First-principles data

* zinc-blende Si0.5Ge0.5(110) surface, slab thickness 7.9 Å, H-passivated: PET-OMat-S (machine-learned potential) γ (relative to bulk and molecular H2) 0.158 J m⁻²
* rhombohedral ordered Sn0.5Ge0.5(0001) surface (R-3m), slab thickness 14.4 Å, H-passivated: PBEsol γ (relative to bulk and molecular H2) 0.479 J m⁻²
* SnSiGe2 (R3m), (11-20) surface, 4.2 Å film, hydrogen-capped: PBE γ (relative to bulk and molecular H2) 0.251 J m⁻²
* trigonal ordered Sn0.5Ge0.25Si0.25(11-20) surface (P3m1), slab thickness 4.3 Å, H-passivated: PBE γ (relative to bulk and molecular H2) 0.194 J m⁻²
* 4H-germanium(0001) surface (P63/mmc), slab thickness 13.1 Å, H-passivated: SCAN (remark: doubtful: it includes the strain energy of another functional's geometry) γ (relative to bulk and molecular H2) 0.308 J m⁻²
* SnSi3 (C2/m), (110) surface, 7.7 Å film, hydrogen-capped: MACE-MPA-0 (machine-learned potential) γ (relative to bulk and molecular H2) 0.158 J m⁻²
* monoclinic ordered Ge0.4Si0.6(001) surface (C2/m), slab thickness 16.0 Å, H-passivated: LDA (remark: doubtful: it includes the strain energy of another functional's geometry) γ (relative to bulk and molecular H2) 0.099 J m⁻²
* beta-carborundum(110) surface, slab thickness 10.8 Å, H-passivated: PBE (remark: doubtful: it includes the strain energy of another functional's geometry) γ (relative to bulk and molecular H2) -0.067 J m⁻²
* hexagonal diamond elemental silicon(11-20) surface (P63/mmc), slab thickness 5.7 Å, H-passivated: PW91 (remark: doubtful: it includes the strain energy of another functional's geometry) γ (relative to bulk and molecular H2) 0.037 J m⁻²
* orthorhombic ordered Si0.5Sn0.5(100) surface (Imm2), slab thickness 8.4 Å, H-passivated: PBEsol γ (relative to bulk and molecular H2) 0.218 J m⁻²
* trigonal SnSi2Ge3(11-20) surface (P3m1), slab thickness 8.1 Å, H-passivated: PBEsol γ (relative to bulk and molecular H2) 0.231 J m⁻²
* trigonal SnGeSi(11-20) surface (P3m1), slab thickness 8.3 Å, H-passivated: optB86b-vdW (remark: doubtful: it includes the strain energy of another functional's geometry) γ (relative to bulk and molecular H2) 0.415 J m⁻²
* trigonal ordered Sn0.25Ge0.75(11-20) surface (P3m1), slab thickness 8.4 Å, H-passivated: PBE γ (relative to bulk and molecular H2) 0.314 J m⁻²
* cubic diamond (carbon), (111)-oriented surface, slab thickness 12.4 Å, H-passivated: r2SCAN γ (relative to bulk and molecular H2) -0.953 J m⁻²
* rhombohedral ordered Si0.5Ge0.25Sn0.25(11-20) surface (R3m), slab thickness 4.1 Å, H-passivated: r2SCAN (remark: doubtful: it includes the strain energy of another functional's geometry) γ (relative to bulk and molecular H2) 0.216 J m⁻²